Calculated properties

Fe3RuZn12 in Amm2 by r2SCAN (remark: not the ground state; doubtful) -> mixing energy relative to RuZn3 and FeZn3 in the I4/mmm structure -10.24 meV/atom